Simulation summary

Calculations on La4PdRh3 (Cm) with DFT-r2SCAN yield a mean distance from Rh to its 9 nearest neighbours of 3.041 Å and a mean distance from Pd to its 9 nearest neighbours of 3.048 Å.